According to HSE06 hybrid DFT, a (11-20)-oriented ordered Mg0.4Cd0.6S0.8Se0.2 surface (space group No. 160) (8.2 Å film) has a VBM depth below vacuum of 6.59 eV. At the r2SCAN+D3(BJ) level, a Te substitutional on Se in ordered Cd0.25Zn0.75S0.75Se0.25 (space group No. 25) (1 in 4) shows a calculated widest band gap in the vicinity of the Fermi level of 1.772 eV and a calculated HOMO-LUMO gap of 1.772 eV. According to EAM (force field), intermetallic ZrPd2Cu (space group No. 139) (remark: doubtful: it relaxed to a cell whose proportions differ from the given one's by over 8%) has an elastic stiffness constant C11 of 158.0 GPa, an elastic stiffness constant C12 of 171.7 GPa, an elastic stiffness constant C13 of 137.8 GPa, an elastic stiffness constant C33 of 192.3 GPa and an elastic stiffness constant C44 of 44.30 GPa. At the SOGGA level, a neutral vacant Ag site (4-fold site) in intermetallic Ba2MgAg3Zn4 (space group No. 115) (30-atom cell, from the pure elements) (remark: doubtful: it includes the strain energy of another functional's geometry) shows a defect formation enthalpy ΔHf of 1.00 eV. At the DFT-LDA level, a Cr substitutional on Si (site 1 of 2) in silicon diselenide (space group No. 14) (1 in 8) (remark: doubtful) shows a calculated widest band gap in the vicinity of the Fermi level of 0.595 eV. Experimentally, undoped SiSe2 (phase not stated) has a band gap of 2.4 eV. At the SCAN+rVV10 level, the scandium indium nitride ScIn2N3 (space group No. 71) (remark: doubtful: it includes the strain energy of another functional's geometry) shows an enthalpy of formation of -0.70 eV per atom. According to r2SCAN meta-GGA, Ge substituting for P in Zn3PBrI2 (space group Pm) (1 in 4) has a unit cell dimension a of 6.966 angstrom, a cell parameter along the b axis of 4.035 angstrom, a c-axis lattice parameter of 7.199 angstrom, an average distance from the dopant site to its 4 nearest neighbors of 2.409 angstrom and an atomic volume change ΔΩ/Ω0 of 1.215 %. At the r2SCAN meta-GGA level, a Sn substitutional on Ga in Ti2GaC MAX phase (1 in 8) shows a substitution energy E_sub of -0.13 eV. According to SCAN, a Ga substitutional on Al (site 2 of 5) in intermetallic Ti2NbAl9 (space group No. 12) (1 in 27) (remark: doubtful: it includes the strain energy of another functional's geometry) has a substitution energy E_sub of -0.11 eV. At the r2SCAN meta-GGA level, a Pt substitutional on Ni in γ′-trinickel aluminide (1 in 24) shows a substitution energy E_sub of -0.53 eV. At the GGA-PBEsol level, a Ni substitutional on Mn in manganese cobalt boride Mn2CoB2 (space group No. 65) (12.5% Ni) shows an electronic density of states near the Fermi level (within about 0.4 eV) of 0.746 states/eV per atom, a spin polarization P close to the Fermi level of -5.21 %, a total spin moment ms of the cell of 17.48 μB and a maximum local spin moment of 2.053 μB. At the WC level, intermetallic Ti3Mn5In (space group No. 44) (remark: doubtful: it includes the strain energy of another functional's geometry) shows an enthalpy of formation of -0.09 eV per atom. According to HSE06 hybrid DFT, a neutral F vacancy in RbGeFBr2 (space group P21/m) (40-atom cell) has an average outward displacement of the defect's nearest neighbors of -0.275 angstrom and a maximum host-atom displacement Δr_max of 0.275 angstrom. At the GGA-PBEsol level, a Cl substitutional on P in europium palladium phosphide EuPdP (space group No. 194) (1 in 8) shows a unit cell dimension a of 4.152 angstrom, a c-axis lattice parameter of 7.983 angstrom, an average distance from the dopant site to its 3 nearest neighbors of 2.539 angstrom and an atomic volume change ΔΩ/Ω0 of 0.657 %. According to r2SCAN+rVV10+SOC, a free-standing 2D crystal of Ga6Te3SeS2 (space group No. 8) (1 layer) has a calculated minimum direct energy gap of 1.993 eV. At the GGA-PBEsol level, ScFeO3 (space group Pnma) (remark: doubtful) shows a V/N of 9.1 Å³ per atom. According to r2SCAN meta-GGA, a (11-20)-oriented intermetallic Fe2Ni5 surface (space group No. 166) (4.9 Å film) has a work function φ of 4.29 eV. At the LAK level, Ag3PSe4 (space group P-43n) shows a calculated widest band gap in the vicinity of the Fermi level of 0.786 eV and a calculated HOMO-LUMO gap of 0.786 eV. According to r2SCAN+D3(BJ)-ATM, the (11-20) surface of In4N3As (space group P3m1) (5.5 Å film) has a calculated minimum direct energy gap of 0.623 eV. According to HSE06 hybrid DFT, a neutral W vacancy in W3Mo3RuIr (space group R3) (32-atom cell) has an electronic density of states near the Fermi level (within about 0.4 eV) of 0.747 states/eV per atom. According to GGA-PBEsol, Cr2WMoN4 (space group P3m1) has an enthalpy of formation of -0.59 eV per atom. At the HSE06 hybrid DFT level, a (010)-oriented ordered Mg0.5Cd0.5S0.5Se0.5 surface (space group No. 8) (4.2 Å film) shows an electron affinity χ of 3.21 eV. At the GGA-PBEsol level, a (100)-oriented intermetallic Np2Ni2In surface (space group No. 127) (3.5 Å film) (remark: not the ground state) shows a work function φ of 2.93 eV. At the GGA-PBEsol level, Mg2Cd4Te3Se3 (space group P1) shows a directionally averaged hole effective mass (harmonic mean) of 0.252 m_e and an enthalpy of mixing ΔH_mix from the Cc end members MgCd2Te3 and MgCd2Se3 of 8.593 meV per atom.